We ran r²SCAN + T-matrix and Boltzmann transport on Mn at the Al position in sapphire (alumina) (charge state +1, 3 unpaired electrons, free-carrier scattering neglected, directionally averaged) (remark: this method missed its lab check on dopants that give free carriers; the defect's scattering is probably a little low; leaves out scattering by the defect's spin or reorientation) and found that its kL (300 K, defect conc. 1e17 cm⁻³) is 39.5 W/(m K), its κ_lat(300 K) at a defect concentration of 1×10¹⁸ cm⁻³ is 39.5 W/(m K), its phonon thermal conductivity at room temperature and a defect density of 1 × 10¹⁹ cm⁻³ is 39.1 W/(m K), its κL at room temperature with 1 × 10²⁰ defects/cm³ is 36.3 W/(m K) and its 300 K lattice thermal conductivity at a defect density of 1E21 cm-3 is 25.3 W/(m K).
When F on C's site in 4H-SiC (space group P63mc) (4H polytype, hexagonal (h) C site, neutral, 1 unpaired electron, F relaxed off the site, 1e20 defects/cm³, averaged over directions) is calculated with r²SCAN + T-matrix and Boltzmann transport (remark: this method missed its lab check; leaves out scattering by the defect's spin or reorientation; may not be converged in the phonon mesh; rough, as a distortion around the defect is nearly unstable), the lattice thermal conductivity (T = 300 K, boundary mean free path Λb = 20 nm) is 23.4 W/(m K), the lattice thermal conductivity (T = 300 K, boundary mean free path Λb = 100 nm) is 45.0 W/(m K) and the lattice thermal conductivity (T = 300 K, boundary mean free path Λb = 1000 nm) is 70.3 W/(m K).
We ran HSE06 (partly with r²SCAN force constants) + T-matrix and Boltzmann transport on Sb at the Al position in aluminum nitride (neutral defects at 1e20 cm⁻³) (remark: the same calculation in r2SCAN missed its lab check) and found that its 300 K lattice thermal conductivity k⊥c is 101 W/(m K) and its lattice thermal conductivity along the c axis at room temperature is 104 W/(m K).
When a Ca substitutional in carbon (space group Fd-3m) (1 × 10²⁰ cm⁻³ defects in the -1 charge state, 1 unpaired electron each, excluding scattering by free carriers) is calculated with r²SCAN + T-matrix and Boltzmann transport (remark: this method missed its lab check on dopants that give free carriers; leaves out scattering by the defect's spin or reorientation), the lattice thermal conductivity κL at room temperature in the mass-only approximation for defect scattering is 808 W/(m K) and the lattice thermal conductivity κL at room temperature including only the force-constant perturbation of the defect is 521 W/(m K).
When Ti at the In position in indium gallium zinc oxide (space group R3m) (ordered cell, q = +1, no phonon-electron scattering, n_def = 1e20 cm⁻³, isotropic average) is calculated with PBEsol (partly with r²SCAN force constants) + T-matrix and Boltzmann transport (remark: the same calculation in r2SCAN missed its lab check on dopants that give free carriers; the defect's scattering is probably a little low; the change in the bonds probably reaches beyond the atoms calculated; the real, disordered material conducts heat much less well), the lattice thermal conductivity κL at room temperature including only the force-constant perturbation of the defect is 20.9 W/(m K).
We ran HSE06 (partly with r²SCAN force constants) + T-matrix and Boltzmann transport on a Cu interstitial in indium phosphide (q = +1, defect density 1×10²⁰ cm⁻³, without phonon-carrier scattering) (remark: the same calculation in r2SCAN missed its lab check on dopants that give free carriers; the defect's scattering is probably a little low; rough, as it relaxed to another structure than r2SCAN's; that move may be an artifact of one k-point) and found that its lattice thermal conductivity κL at room temperature with the defect modeled as a massless force-constant perturbation is 43.0 W/(m K).
When Pt at the Ge position in zinc-blende GeSi (ordered structure, neutral charge state, defect concentration 1×10²⁰ cm⁻³) is calculated with r²SCAN + T-matrix and Boltzmann transport (remark: this method missed its lab check; rough, as its electronic state depends on the k-points; the real, disordered material conducts heat much less well; rough, as an atom is too loosely held to be harmonic), the lattice thermal conductivity κL at room temperature in the mass-only approximation for defect scattering is 46.5 W/(m K) and the lattice thermal conductivity κL at room temperature including only the force-constant perturbation of the defect is 25.8 W/(m K).